DFT results

Within PBEsol+DMFT, the neutral point defect Va_C in hexagonal Fe3C (P6_322) (24-atom cell) is found to have a largest persistent d-electron local moment in the paramagnet of 1.855 Bohr magnetons and a largest instantaneous d-shell magnetic moment of 2.422 Bohr magnetons.

Within LAK, the neutral point defect Fe_Zr in trigonal Zr3FeAl3Si2 (P31m) (27-atom cell) is found to have a largest local magnetic moment (spin contribution) of 3.157 Bohr magnetons.

Within optB88-vdW, the neutral point defect Va_As (site 3 of 5) in monoclinic ordered In0.2Ga0.8As (Cm) (30-atom cell) (remark: doubtful) is found to have a net magnetic moment of the simulation cell (spin only) of 0.320 Bohr magnetons and a largest local magnetic moment (spin contribution) of 0.054 Bohr magnetons.

Within r2SCAN meta-GGA, the orthorhombic KCNS (010) surface (13.1 Å film) is found to have an EA of 1.57 eV.

A 2D slab of rhombohedral ordered InTe0.5S0.5 (R3m) (3 layers) was studied in TASK (remark: doubtful), where its EA equals 4.94 eV.

The (010) surface of MgVO3 (Cmcm) (15.2 Å film) was studied in r2SCAN meta-GGA, where its net magnetization equals 0.20 μ_B/atom.

Within DFT (PBEsol), the point defect Hg_Zn in rhombohedral SrPtCuZn (R3m) (1 in 8) is found to have a ΔE_sub of 0.50 eV.

the monoclinic CsRbIn2O2 (010) surface (Cm) (3.6 Å film) was studied in HSE03+SOC (remark: doubtful: the cells may differ in a second way, such as a distortion that only some of them made, so their differences needn't come from the stated change), where its EA equals 1.26 eV.

Within r2SCAN meta-GGA, rhombohedral ordered Cd0.5Zn0.5Te (R3m) is found to have a unit cell dimension a of 4.470 angstrom and a cell parameter along the c axis of 22.07 angstrom.

tetragonal LiBS2 (I-42d) was studied in rMS-RPBEl, where its atomic volume equals 15.1 A^3/atom.

Within r2SCAN meta-GGA, the (110) surface of CoPt4Ni (P4/mmm) (7.7 Å film) is found to have a work function Φ of 5.25 eV.

The (100) surface of SrPtZn (P4/nmm) (6.5 Å film) was studied in r2SCAN meta-GGA, where its surface formation energy equals 0.87 J/m2.

monoclinic RhNiSi3Ge (Pm) was studied in DFT (PBEsol), where its ΔHf equals -0.43 eV/atom.

The neutral point defect As_Bi in monoclinic Sc4AsSb2Bi (P2/m) (32-atom cell, from the pure elements) was studied in HSE06 hybrid DFT (remark: doubtful: it includes the strain energy of another functional's geometry), where its formation energy equals -1.45 eV.

Pd substituting for Ge in MgGeAs2 (I-42d) (1 in 8) was studied in HSE06 hybrid DFT, where its calculated largest Eg near the Fermi energy equals 0.605 eV and its calculated energy gap between occupied and unoccupied states equals 0.000 eV.

monoclinic Zr5C3N2 (C2/m) was studied in r2SCAN meta-GGA, where its DOS near EF (about ±0.4 eV) equals 0.224 states/eV per atom.

The point defect Nb_Ti in cubic Ti6Rh7Al16 (Fm-3m) (1 in 6) was studied in rSCAN, where its DOS near EF (about ±0.4 eV) equals 0.431 states/eV per atom.

the tetragonal Ta5W4Pt (110) surface (P4/mmm) (4.6 Å film) was studied in PET-OMat-S (machine-learned potential), where its surface formation energy equals 2.51 J/m2.

The neutral point defect Va_C (site 3 of 4) in monoclinic ordered W1.5Mo0.5C (P2/m) (36-atom cell, from the pure elements) was studied in HSE06 hybrid DFT (remark: doubtful: it includes the strain energy of another functional's geometry), where its formation energy equals 0.79 eV.

Within HSE12s, a slab model of the (101) surface of Zr5Ga3 (about 7 Å thick, with Si for the outermost Ga) is found to have a DOS near EF (about ±0.2 eV) of 0.774 states/eV per atom.

the rhombohedral Ba2AuP (11-20) surface (R3m) (6.8 Å film) was studied in DFT (PBEsol), where its calculated smallest valence-to-conduction band gap at the same k-point equals 0.756 eV.

The (110) surface of Rh2Sn (Pnma) (8.4 Å film) was studied in HSE06 hybrid DFT, where its DOS near EF (about ±0.2 eV) equals 0.514 states/eV per atom.

The neutral point defect C_Cr (site 2 of 2) in trigonal MoCrC2 (P-3m1) (32-atom cell, from the pure elements) was studied in HSE06 hybrid DFT (remark: doubtful: it includes the strain energy of another functional's geometry), where its formation energy equals 5.33 eV.

Within TASK, Tl3AsSe2S (Cm) is found to have an electron band mass of 0.41 m₀.

monoclinic PbGe2Br6 (C2/m) was studied in r2SCAN+rVV10, where its calculated bandgap equals 2.47 eV.

The point defect Gd_Cd in chalcopyrite CdSnAs2 (I-42d) (1 in 8) was studied in PBEsol+U+SOC (remark: doubtful), where its net magnetic moment of the simulation cell (spin only) equals 7.077 Bohr magnetons, its largest local magnetic moment (spin contribution) equals 6.885 Bohr magnetons and its maximum on-site orbital magnetic moment (absolute value) equals 0.001 Bohr magnetons.

The neutral point defect Al_P (site 2 of 3) in orthorhombic Al7P6As (Imm2) (28-atom cell) was studied in HSE06 hybrid DFT (remark: doubtful: the moment doesn't fit the electron count, so bands are partly filled on this k-mesh), where its calculated largest Eg near the Fermi energy equals 0.209 eV, its calculated energy gap between occupied and unoccupied states equals 0.000 eV, its net magnetic moment of the simulation cell (spin only) equals 1 Bohr magnetons and its largest local magnetic moment (spin contribution) equals 0.090 Bohr magnetons.

Within r2SCAN meta-GGA, Cd3HgSSe3 (Amm2) is found to have a mass density of 5.937 g cm⁻³, a ⟨dNN⟩ of 2.608 angstrom, a unit cell dimension a of 4.310 angstrom, a unit-cell parameter b of 8.610 angstrom, a cell parameter along the c axis of 12.16 angstrom and a mean nearest-neighbour (NN) distance of cadmium for a coordination number of 4 of 2.634 angstrom.

Within HSE06 hybrid DFT, the monoclinic LaCoAl (100) surface (P2_1/c) (9.4 Å film) is found to have a work function Φ of 2.60 eV.

Within optB86b-vdW, the neutral point defect Pd_Mg (14-fold site) in tetragonal Mg3Pd4Al (I4/mmm) (32-atom cell, from the pure elements) (remark: doubtful: it includes the strain energy of another functional's geometry) is found to have a formation energy of 0.74 eV.

the tetragonal PrAgSb2 (101) surface (P4/nmm) (8.0 Å film) was studied in DFT (PBEsol), where its work function Φ equals 4.51 eV.

Within WC, the (010) surface of CrPd2Au6 (C2/m) (7.9 Å film) (remark: not the ground state) is found to have a work function Φ of 4.81 eV.